DFT results

[MACE-MPA-0+D3(BJ) (machine-learned potential)] tetragonal BiInOS2 in P4/nmm: Hill-averaged shear modulus GH = 17.10 GPa, Hill-averaged Young's modulus = 47.53 GPa, C11 = 117.6 GPa, C12 = 57.79 GPa, C13 = 44.36 GPa, C33 = 121.1 GPa